First-principles data

At the DFT (PBE) level, trigonal TiSiC2 (P3m1, trigonal) (ε_biax = -2% in the (0001) plane) shows a lowest zone-center optical phonon frequency (negative if imaginary) of 183.7 1/cm.
According to DFT (PBEsol), monoclinic Mo3TaCN (Cm, monoclinic) (ε_biax = +1.5% in the (001) plane) has a theoretical energy gap of 0.0 eV.
At the HSEsol level, Bi2Se3 (Pnma) (-4.5% biaxial strain in the (010) plane) shows a theoretical minimum direct band gap of 0.997 eV. As measured, unstrained Bi2Se3 (tetradymite type, R-3m) has a band gap of 0.28 eV.
According to SevenNet-0 (machine-learned potential), orthorhombic Sn2CuCo (Pnnm, orthorhombic) has an E_form of 0.0 eV atom⁻¹.
At the DFT (r2SCAN) level, trigonal VTaHfN3 (P3m1, trigonal) (remark: doubtful: it includes the strain energy of another functional's geometry) shows an E_form of -1.4 eV atom⁻¹.
According to rigid-ion Morse (force field), tetragonal SnTiBa2O6 (P4/mmm, tetragonal) (ε_biax = -1% in the (001) plane) has an elastic strain energy of 2.264 meV atom⁻¹ and an average in-plane stress (tensile positive) of -2.757 GPa.
According to DFT (PBEsol), orthorhombic NbCrO4 (Cmmm, orthorhombic) has a density of states within about 0.2 eV of the Fermi energy of 0.195 states/eV per atom, a spin polarization near EF of 83.36 % and a highest spin moment of any atom of 2.677 μ_B.
According to DFT (r2SCAN), orthorhombic SnInAg2 (Cmmm, orthorhombic) (ε_biax = -2% in the (010) plane) (remark: doubtful) has a density of states within about 0.2 eV of the Fermi energy of 0.262 states/eV per atom, an avg. Fermi velocity vF of 11.88 10⁵ m/s and an elastic strain energy of 6.451 meV atom⁻¹.